At the r2SCAN+rVV10 level, a freestanding (110)-oriented monoclinic HfO2 (P21/c) thin film with a thickness of 8 cation layers (NH substituted for O on both faces, 3 per face per 38 Å² cell) (remark: not checked against measurements) shows an average net cation charge from Bader analysis in cation layer 1 from the surface, mean of both surfaces of 2.50 e, an average net cation charge from Bader analysis in cation layer 2 from the surface, mean of both surfaces of 2.57 e, an average net cation charge from Bader analysis in cation layer 3 from the surface, mean of both surfaces of 2.64 e and an average net cation charge from Bader analysis in cation layer 4 from the surface, mean of both surfaces of 2.65 e.
At the r2SCAN+rVV10 level, a free-standing (011) film of 6 cation layers cut from monoclinic (P21/c) ZrO2 (bare) (remark: not checked against measurements) shows an average net cation charge from Bader analysis in cation layer 1 from the surface, mean of both surfaces of 2.60 e, an average net cation charge from Bader analysis in cation layer 2 from the surface, mean of both surfaces of 2.66 e and an average net cation charge from Bader analysis in cation layer 3 from the surface, mean of both surfaces of 2.67 e.
At the r2SCAN+rVV10 level, a freestanding (001)-oriented monoclinic Hf0.5Zr0.5O2 (P21/c) thin film with a thickness of 6 cation layers (alternating Hf/Zr planes, 1 extra O in peroxide form per face per 27 Å² cell) (remark: not checked against measurements) shows a layer-averaged cation Bader charge (cation layer 1, numbered from the side with the higher vacuum level) of 2.61 e, a layer-averaged cation Bader charge (cation layer 2, numbered from the side with the higher vacuum level) of 2.66 e, a layer-averaged cation Bader charge (cation layer 3, numbered from the side with the higher vacuum level) of 2.66 e, a layer-averaged cation Bader charge (cation layer 4, numbered from the side with the higher vacuum level) of 2.66 e, a layer-averaged cation Bader charge (cation layer 5, numbered from the side with the higher vacuum level) of 2.66 e and a layer-averaged cation Bader charge (cation layer 6, numbered from the side with the higher vacuum level) of 2.62 e.